According to DFT-PBE, α-Ta5Si3 (I4/mcm) (-1% biaxial strain in the (110) plane) has a unit-cell parameter a of 6.545 Å, a length of lattice vector c of 11.81 Å, a crystal density of 12.98 g/cm3, a mean nearest-neighbour distance of 2.559 Å, a distance from tantalum to the closest atom in its first coordination shell of 2.554 Å and a longest center-to-vertex distance in the Ta coordination polyhedron of 3.194 Å. When unstrained Ta5Si3 (I4/mcm) is measured, the density is 13.06 g/cm³ (given as specific gravity). When unstrained Ta5Si3 (T2, tetragonal, I4/mcm) is measured, a = 6.513 Å. According to DFT-r2SCAN, tetragonal perovskite strontium stannate (remark: doubtful: it includes the strain energy of another functional's geometry) has an E − E(Pnma) of 5.55 meV per atom.